First-principles data

GGA-PBEsol gives NaRhO2 [R-3m, no. 166] a density ρ of 4.936 g cm⁻³, a mean NN distance of 2.070 Å, a cell length a of 3.169 Å, a unit-cell parameter c of 18.33 Å and an average distance from the Na site to its 2 nearest neighbors of 2.123 Å. r²SCAN gives Mg6SeTe5 [Cmmm] a density ρ of 4.708 g cm⁻³, a mean NN distance of 2.869 Å, a cell length a of 5.872 Å, a b of 17.65 Å, a unit-cell parameter c of 5.873 Å and an average distance from the Mg site to its 6 nearest neighbors of 2.940 Å. GGA-PBEsol gives LuVO3 [Pm-3m, no. 221] a density ρ of 8.575 g cm⁻³, a mean NN distance of 2.034 Å, a cell length a of 3.757 Å and an average distance from the Lu site to its 12 nearest neighbors of 2.657 Å. GGA-PBE predicts that GaAl2N3 [Cm, no. 8] has a density ρ of 4.168 g cm⁻³, a mean NN distance of 1.911 Å, a cell length a of 11.57 Å, a b of 3.158 Å, a unit-cell parameter c of 7.475 Å and a cell angle beta (conventional cell) of 104.8 °. GGA-PBEsol gives Mg3GeZn2O6 [P1] a density ρ of 4.343 g cm⁻³, a mean NN distance of 1.951 Å, a cell length a of 3.163 Å, a b of 5.124 Å, a unit-cell parameter c of 8.862 Å and an average distance from the Ge site to its 4 nearest neighbors of 2.196 Å. GGA-PBEsol predicts that ZrAs [Fm-3m, no. 225] has a density ρ of 6.976 g cm⁻³, a mean NN distance of 2.704 Å, a cell length a of 5.408 Å and a min. NN distance for Zr of 2.704 Å. When it is measured, a = 5.434 Å (B1). rVV10 gives WCr3O12 [Pm, no. 6] a density ρ of 4.531 g cm⁻³, a mean NN distance of 1.689 Å, a cell length a of 4.113 Å, a b of 3.524 Å, a unit-cell parameter c of 13.45 Å and a cell angle beta (conventional cell) of 90.25 °. GGA-PBEsol predicts that LiTaO3 [Pnma, no. 62] has a density ρ of 7.760 g cm⁻³, a mean NN distance of 1.923 Å, a cell length a of 5.069 Å, a b of 8.493 Å, a unit-cell parameter c of 4.690 Å and a min. NN distance for Ta of 1.919 Å. Experiment gives LiTaO3 (trigonal, R3c) a density of 7.45 g/cm³ (single crystal, 298 K). GGA-PBE predicts that TiO2 [P6222, no. 180] has a density ρ of 2.192 g cm⁻³, a cell length a of 5.756 Å and a unit-cell parameter c of 6.324 Å. Measurements on TiO2 (tetragonal) find a density of 4.26 g/cm³ (colourless tetragonal form). GGA-PBEsol predicts that Na3AsSe3 [P213, no. 198] (+2.4% (001) biaxial strain) has a density ρ of 3.599 g cm⁻³, a mean NN distance of 2.651 Å, a d_min(Se–first shell) of 2.417 Å, a longest Se bond length in the first coordination shell of 2.421 Å and an out-of-plane strain ε_⊥ for the (001) orientation of -1.875 %. GGA-PBE gives AlInN2 [P3m1] a density ρ of 5.318 g cm⁻³, a mean NN distance of 1.967 Å, a cell length a of 3.336 Å, a unit-cell parameter c of 5.500 Å and an average distance from the Al site to its 4 nearest neighbors of 1.971 Å. GGA-PBE predicts that Hg2Mn2N [Cmmm, no. 65] has a density ρ of 9.680 g cm⁻³, a mean NN distance of 2.339 Å, a cell length a of 5.771 Å, a b of 8.790 Å, a unit-cell parameter c of 3.552 Å and an average distance from the Hg site to its 2 nearest neighbors of 2.629 Å. GGA-PBE predicts that Pt4GeSi [C2/m, no. 12] has a density ρ of 15.17 g cm⁻³, a mean NN distance of 2.455 Å, a cell length a of 15.20 Å, a b of 4.047 Å, a unit-cell parameter c of 7.085 Å and a cell angle beta (conventional cell) of 117.7 °. GGA-PBEsol gives ZnSiO3 [Cm, no. 8] a density ρ of 4.722 g cm⁻³, a mean NN distance of 1.742 Å, a cell length a of 11.94 Å, a b of 2.812 Å, a unit-cell parameter c of 6.216 Å and a cell angle beta (conventional cell) of 107.5 °. Experimentally, ZnSiO3 (ilmenite, R-3) has a density of 5.253 g/cm³ (X-ray density, powder X-ray diffraction). r²SCAN predicts that cubic CsSnBr3 [Pm-3m, no. 221] (-1% (110) biaxial strain) has a density ρ of 4.138 g cm⁻³, a mean NN distance of 3.142 Å, a d_min(Cs–first shell) of 4.089 Å, a longest Cs bond length in the first coordination shell of 4.169 Å and an out-of-plane strain ε_⊥ for the (110) orientation of 0.919 %. GGA-PBE gives Mg2Bi [P-6m2, no. 187] a density ρ of 5.382 g cm⁻³, a mean NN distance of 3.127 Å, a cell length a of 5.146 Å, a unit-cell parameter c of 3.466 Å and a min. NN distance for Bi of 2.971 Å.